Sr$_{2}$Cd$_{2}$SbAsF$_{2}$ (space group Pmma, orthorhombic) was studied in DFT-HSE06, where its calculated direct band gap equals 1.68 eV and its calculated band gap including spin-orbit coupling equals 1.52 eV.